Within hybrid DFT (HSE06), monoclinic MgNiGe2O6 (C2/c) is found to have a phonon MFP at 50% of cumulative κ_L at 300 K from the HSE06 Boltzmann transport equation of 82.5 nm and a 4ph share of the total scattering rate of heat-carrying phonons at 300 K (HSE06 phonon BTE) of 3.4 %.

Within hybrid DFT (HSE06), Gd2H4S (R-3m) is found to have a phonon MFP at 50% of cumulative κ_L at 300 K from the HSE06 Boltzmann transport equation of 42.4 nm and a 4ph share of the total scattering rate of heat-carrying phonons at 300 K (HSE06 phonon BTE) of 4.5 %.